First-principles data

## H1 O2 Pb1 V1 (space group P4/mmm, no. 123), in the unit cell of BaVO2H
DFT-PBEsol results
remark: without LO-TO splitting
highest phonon wavenumber at q = 0 (without LO–TO splitting): 855 cm-1

## F6 Li1 Tl1 Zr1 (space group P312, no. 149), -3% equibiaxial strain in (0001)
DFT (r2SCAN) results
remark: without LO-TO splitting
highest phonon wavenumber at q = 0 (without LO–TO splitting): 581 cm-1